Computed values

At the DFT-HSE06 level, InLa2CaN (#123) shows a K_0 of 66 GPa.
According to DFT-PBEsol, CdAuCs2I (#129) (at 6 GPa) has an atomic volume of 31.2 Å³ per atom.
At the DFT-r2SCAN level, ordered RuAl0.5Ga0.5 (#123) shows a K_0 of 227 GPa.
At the DFT-PBEsol level, Ti4CuGa (I422) shows an atomic volume of 15.6 Å³ per atom.
According to DFT-HSE06, ordered Rb0.5Na0.5GeH3 (#6) has a theoretical minimum direct energy gap of 2.997 eV.
According to r2SCAN50, ordered LiIn0.5Al0.5Se2 (#121) has an atomic volume of 23.8 Å³ per atom.
At the DFT-r2SCAN level, ordered BaS0.25Se0.75 (#123) (constrained to the Sr4SSe3 lattice) shows a mean nearest-neighbour (NN) spacing of 3.088 Å and a mean distance between the barium site and the 6 closest atoms of 3.109 Å.
At the MACE-MPA-0 (machine-learned potential) level, Zr4C3N (Cmmm) shows an atomic volume of 12.9 Å³ per atom.